DFT results

RuIr2Cu (P4/mmm)
functional: HSEsol
Debye temperature ΘD from the average sound velocity: 455.0 K

PrRuSi (P4/nmm)
functional: MS-B86bl
electronic density of states near the Fermi level (within about 0.2 eV): 0.748 states/eV per atom

dizirconium carbide (R-3m)
functional: r²SCAN
remark: doubtful: two programs disagree under PBEsol
cell volume per atom: 17.3 A^3/atom

NiCu2In4 (R-3m), at the lattice parameters of NiAu2In4
functional: r²SCAN
lowest q = 0 optical phonon frequency ν_opt (minus sign if imaginary): 57.89 1/cm

Ga4BSb5 (I-4m2)
functional: HSEsol
theoretical lowest direct band-gap energy E_dir: 0.451 eV

Rb2Sc2F4Br3Cl (I4mm)
functional: DD-RSH-CAM
theoretical lowest direct band-gap energy E_dir: 7.878 eV

CrCo3Ni (Cm)
functional: mBEEF
remark: doubtful: it includes the strain energy of another functional's geometry
heat of formation: 0.14 eV per atom

HfNbCu2Si4 (P4mm)
functional: GGA-PBEsol
bulk modulus B: 162 GPa

Ta2Ti2GeSi (P4mm)
functional: HSE
electronic density of states near the Fermi level (within about 0.2 eV): 0.413 states/eV per atom

Ag2SeO4 (Fddd)
functional: HSE
theoretical lowest direct band-gap energy E_dir: 2.273 eV

cubic manganese hexafluorozirconate, biaxial ε∥ = +0.5%, (001) plane
functional: HSE
ρ: 3.047 g/cc
mean nearest-neighbor separation: 2.024 angstrom
shortest center-to-vertex distance in the F coordination polyhedron: 2.009 angstrom
longest F–X distance (X = first-shell neighbor): 2.135 angstrom
εzz (z normal to the (001) plane): -0.174 %
experimental value: unstrained MnZrF6 (cubic, ordered ReO3 type, Fm-3m): density 3.177 g/cm³ (X-ray density)

HfZr2C (C2/c)
functional: r²SCAN
electronic density of states near the Fermi level (within about 0.4 eV): 0.782 states/eV per atom
largest normal-mode wavenumber at the simulation cell's Brillouin-zone center: 569.1 1/cm
mixing energy relative to Zr3C and Hf3C in the Immm structure: 9.553 meV/atom

InAlPSb (P222_1)
functional: r²SCAN
cell volume per atom: 27.3 A^3/atom

HgSbAs (R3m)
functional: GGA-PBEsol
cell volume per atom: 26.1 A^3/atom

TlCdAsCl6 (P312), at the lattice parameters of TlCdSbCl6
functional: GGA-PBEsol
remark: without LO-TO splitting
highest phonon wavenumber at q = 0 (without LO–TO splitting): 246 1/cm

ordered Hf0.25Ti0.75Se2 (P1)
functional: r²SCAN
cell volume per atom: 21.6 A^3/atom

RhPt2Zn3 (P4/mmm)
functional: MACE-MPA-0 (machine-learned potential)
remark: without LO-TO splitting
highest phonon wavenumber at q = 0 (without LO–TO splitting): 192 1/cm

BaSr2CdTe4 (Cmmm)
functional: SCAN
theoretical E_gap: 1.41 eV

CsRbLi2Zn2O4 (C222), -1% strain applied along the [001] axis
functional: GGA-PBEsol
cell volume per atom: 14.3 A^3/atom

Ba2SrMg2Bi4 (C2/m)
functional: r²SCAN
remark: without LO-TO splitting
highest phonon wavenumber at q = 0 (without LO–TO splitting): 222 1/cm

Au3As (Pm-3m)
functional: r2SCAN+SOC
heat of formation: 0.44 eV per atom

IrTaO4 (I4_1md)
functional: r²SCAN
conduction-band effective mass: 2.83 m₀

H4GeNCl3 (R3)
functional: HSE06+D3
lowest q = 0 optical phonon frequency ν_opt (minus sign if imaginary): 46.60 1/cm

Rb2AuBr (Fm-3m)
functional: PET-MAD-S 1.6 (machine-learned potential)
polycrystalline longitudinal sound velocity: 3.061 km s⁻¹
speed of sound (shear waves, polycrystal): 1.890 km s⁻¹
Debye temperature ΘD from the average sound velocity: 188.4 K